Computed values

amorphous InGaZnO4 (a-InGaZnO4), Ga atom (bonded to 4 O; 3.05 Å from the defect) at interstitial H (charge +1; as a hydroxyl; nearest metals In at 2.4 Å, In at 2.6 Å, Ga at 2.9 Å, In at 3.0 Å and Ga at 3.1 Å) / LAK on r2SCAN geometries (remark: such values missed their lab check; a learned potential made the glass) / ⁷¹Ga QCC (C_Q) -23.0 MHz